Computed values

[optB88-vdW//r2SCAN+rVV10] pristine Ru(0001), methoxo(methyl)bis(methylcyclopentadienyl)hafnium adsorbed on a full inhibitor layer of ethanol (bound by EtOH → C2H5O* + ½ H2; 5.7 per nm²), less one molecule per cell,, 1.57 nm² of surface per supercell (remark: not checked against measurements): adsorption energy of the intact molecule, negative when bound = -0.85 eV